Calculated properties

vdW-DF-cx gives Ge substituting for P (next to 4 Al) in GaAl4P5 in I-4 (1 in 15) (remark: doubtful: it includes the strain energy of another functional's geometry) a substitution energy of 2.43 eV.
PET-OMat-S (machine-learned potential) predicts that Rb substituting for Cs in rock-salt CsF in Fm-3m (1 in 16) has a substitution energy of 0.03 eV.
r²SCAN gives a Te substitutional on As (TeAs) (8-fold site) in RbZn<sub>4</sub>As<sub>3</sub> in No. 123 (on 1 of 12 sublattice sites) (remark: doubtful) a substitution energy of 0.63 eV.
GGA-PBEsol predicts that a F substitutional on O (FO) (site 2 of 3) in MgZn<sub>5</sub>O<sub>6</sub> in No. 157 (on 1 of 18 sublattice sites) has a substitution energy of 0.20 eV.